{"formula": "CdI2-type zirconium ditelluride", "xc": "r²SCAN+D4", "total magnetic moment per atom [μB/atom]": 0.00}
{"formula": "Zn₄SiTe₆", "sg": "P2₁", "case": "interstitial H atom (Hᵢ)", "xc": "the study of a defect (r²SCAN+rVV10, against HSE06's band edges)", "defect formation energy for a midgap Fermi level, minimized over the allowed atomic chemical potentials [eV]": 1.38, "formation energy of interstitial H⁺ with the Fermi level at the valence band maximum [eV]": 0.93}
{"formula": "ThMg", "sg": "Pm-3m", "xc": "DFT (r2SCAN)", "E_form [eV/atom]": 0.10}
{"formula": "CsNdNb2O7", "sg": "Pmc21", "experiment": "CsNdNb2O7 (phase not stated): band gap 3.64 eV (powder)", "xc": "DFT (r2SCAN)", "remark": "4f levels left out", "calculated band gap [eV]": 3.01}